{"compound": "reaction Al(CH3CH(CH2)CH3)2(hfac)* → Al(CH3CH(CH2)CH3)2* + hfac* on Al/Cu-terminated θ-CuAl2(101)", "system": "hfac: hexafluoroacetylacetonate", "method": "harmonic transition-state theory on RPBE//rev-vdW-DF2", "remark": "the surface itself rearranges; DFT didn't follow the whole path", "log10 of the reverse rate constant in s⁻¹ at 300 °C, per site at unit coverages": 12.8, "log10 of the fraction of gas-phase collisions with the surface that lead to reaction at 300 °C": -15.1}
{"compound": "the reaction Ni(CH2CHCH2)(Cp)* → Ni(CH2CHCH2)* + (Cp)* on Ni/Si-terminated NiSi(010) (axes b < a < c)", "method": "harmonic transition-state theory on RPBE//rev-vdW-DF2", "log10 of the reverse rate constant in s⁻¹ at 300 °C, per site at unit coverages": -5.0, "log10 of the fraction of gas-phase collisions with the surface that lead to reaction at 300 °C": -2.5}
{"compound": "Mo(CH3)Cl4* + H* → MoCl4* + CH4* step on the (111) surface of Mo", "method": "harmonic transition-state theory on optB88-vdW//rev-vdW-DF2", "remark": "the same calculation in rev-vdW-DF2 missed its lab check on barriers; the path may rise further; only an estimate, as no saddle converged; further bonds break past the saddle", "log10 of the reverse rate constant in s⁻¹ at 300 °C, per site at unit coverages": 11.8}
{"compound": "H transfer to the surface (Si3H8* → SiH3SiH2SiH2* + H*) on the Si-terminated NbSi2(10-12) slab with a preadsorbed Nb layer of 16.9 atoms nm⁻²", "system": "slab area 1.53 × 10⁻¹⁴ cm² per cell", "method": "harmonic transition-state theory on optB88-vdW//rev-vdW-DF2", "remark": "the same calculation in rev-vdW-DF2 missed its lab check on clean surfaces' barriers; the surface itself rearranges; the layer rearranges into a lower form than its reference; an adsorbed state may be short-lived; the layer is metastable; no saddle, as the path falls straight to the products; may be too fast, as any rise to the separated fragments isn't counted; a reactant or product has no intact minimum; further bonds break past the saddle", "log10 of the reverse rate constant in s⁻¹ at 300 °C, per site at unit coverages": -8.1}
{"compound": "elementary step SiH3Cl* → SiH3* + Cl* on the Si termination of tetragonal WSi2(112) at 18.5 nm⁻² W precoverage", "system": "slab area 1.24 × 10⁻¹⁴ cm² per cell", "method": "harmonic transition-state theory on optB88-vdW//rev-vdW-DF2", "remark": "the same calculation in rev-vdW-DF2 missed its lab check on clean surfaces' barriers; an adsorbed state may be short-lived; the layer is metastable; no saddle, as the path falls straight to the products; may be too fast, as any rise to the separated fragments isn't counted; a reactant or product has no intact minimum", "log10 of the reverse rate constant in s⁻¹ at 300 °C, per site at unit coverages": -1.2}
{"compound": "reaction HfCpCl3* + SiI3* → HfCpCl2* + SiClI3* on Si-terminated HfSi(210) (axes b < c < a)", "method": "harmonic transition-state theory on rev-vdW-DF2", "remark": "this method missed its lab check on barriers; an adsorbate has partly split; a pose with a barely broken bond is lower; the barrier may be too low, as DFT didn't follow the whole path", "log10 of the reverse rate constant in s⁻¹ at 300 °C, per site at unit coverages": -0.3}
{"compound": "reaction Al(CH3)3* → Al(CH3)2* + CH3* on Al-terminated RuAl(100) precovered with 2.5 (EtCp) per nm²", "system": "slab area 1.61 × 10⁻¹⁴ cm² per cell", "method": "harmonic transition-state theory on rev-vdW-DF2", "remark": "this method missed its lab check on clean surfaces' barriers; the layer rearranges into a higher form than its reference, and a lower one may exist; an adsorbed state may be short-lived; the barrier may be far too high, as the path may not begin at the reactant's lowest pose; the saddle has no imaginary mode on a rigid slab; the search may have missed a lower arrangement of the layer", "log10 of the reverse rate constant in s⁻¹ at 300 °C, per site at unit coverages": 9.3}
{"compound": "CoCl2* → CoCl* + Cl* on Al/Co-terminated CoAl(110) with 5.5 preadsorbed C2H5 per nm²", "system": "slab area 0.91 × 10⁻¹⁴ cm² per cell", "method": "harmonic transition-state theory on optB88-vdW//rev-vdW-DF2", "remark": "the same calculation in rev-vdW-DF2 missed its lab check on clean surfaces' barriers; the program warned about an electronic state; the layer rearranges into a higher form than its reference, and a lower one may exist; the saddle has no imaginary mode on a rigid slab; the search may have missed a lower arrangement of the layer", "log10 of the reverse rate constant in s⁻¹ at 300 °C, per site at unit coverages": 3.6}